Calculated properties

With DFT-LDA, we obtain for a (100)-oriented surface of tetragonal Al$_{5}$As$_{3}$P$_{2}$ in I$\bar{4}$m2 (7.9 Å film) (remark: doubtful: it includes the strain energy of another functional's geometry) an E$_{surf}$ of 0.95 J/m².

With RPBE, we obtain for a (001)-oriented surface of face-centered cubic Yb (16.1 Å film) (remark: doubtful: it includes the strain energy of another functional's geometry) an E$_{surf}$ of 0.44 J/m².

With SevenNet-0 (machine-learned potential), we obtain for a (100)-oriented surface of O$_{2}$Ti(B) in C2/m (11.6 Å film) (remark: doubtful: the cell's symmetry or starting geometry may have kept it from a lower structure) an E$_{surf}$ of 1.22 J/m². When TiO2 (rutile, P42/mnm) is measured, the mean surface energy is 2.2 J/m² (surface enthalpy).

With SevenNet-l3i5 (machine-learned potential), we obtain for a (11$\bar{2}$0)-oriented surface of rhombohedral Al$_{3}$Ni in R$\bar{3}$m (7.2 Å film) an E$_{surf}$ of 1.22 J/m².

With MACE-MPA-0 (machine-learned potential), we obtain for a (001)-oriented surface of tetragonal scheelite BiO$_{4}$V (8.7 Å film) an E$_{surf}$ of 0.32 J/m².

With DFT-LDA, we obtain for a (101)-oriented surface of tetragonal BCo$_{2}$ in I4/mcm (4.8 Å film) (remark: doubtful: it includes the strain energy of another functional's geometry) an E$_{surf}$ of 3.61 J/m².

With PET-OMat-S (machine-learned potential), we obtain for a (010)-oriented surface of orthorhombic Ag$_{2}$Cl$_{5}$Na$_{3}$ in Immm (11.0 Å film) an E$_{surf}$ of 0.13 J/m².

Calculations on a (001)-oriented surface of monoclinic Cu$_{3}$Ni$_{2}$ in C2/m (8.0 Å film) with DFT (PBE) yield an E$_{surf}$ of 2.28 J/m².

With DFT (PBE), we obtain for a (11$\bar{2}$0)-oriented surface of rhombohedral As$_{2}$Ga$_{4}$InP$_{3}$ in R3m (4.0 Å film) (remark: doubtful: it includes the strain energy of another functional's geometry) an E$_{surf}$ of 0.48 J/m².

With DFT (PBEsol), we obtain for a (001)-oriented surface of orthorhombic Si$_{6}$Ta$_{2}$W in C222 (13.1 Å film) (remark: doubtful: it includes the strain energy of another functional's geometry) an E$_{surf}$ of 2.57 J/m².

Calculations on a (010)-oriented surface of monoclinic AlAs$_{6}$In$_{5}$ in Cm (19.1 Å film) with PET-OMAD-S (machine-learned potential) yield an E$_{surf}$ of 0.52 J/m².

With DFT (PBE), we obtain for a (001)-oriented surface of orthorhombic HfPdSi in Pnma (7.6 Å film) an E$_{surf}$ of 2.30 J/m².

Calculations on a (010)-oriented surface of alpha-O$_{5}$V$_{2}$ (17.5 Å film) with r2SCAN meta-GGA yield an E$_{surf}$ of 0.76 J/m².

Calculations on a (010)-oriented surface of orthorhombic Si$_{2}$TiZr in Pmc2$_{1}$ (10.4 Å film) with DFT (PBEsol) (remark: doubtful: it includes the strain energy of another functional's geometry) yield an E$_{surf}$ of 2.63 J/m².

With PW91, we obtain for the (0001) surface of CaMg2Bi2 in P-3m1 (15.2 Å film) (remark: doubtful: it includes the strain energy of another functional's geometry) an E$_{surf}$ of 0.48 J/m².

Calculations on a (100)-oriented surface of tetragonal N$_{2}$SnSr in P4/nmm (4.0 Å film) with TPSS (remark: doubtful: it includes the strain energy of another functional's geometry) yield an E$_{surf}$ of 0.78 J/m².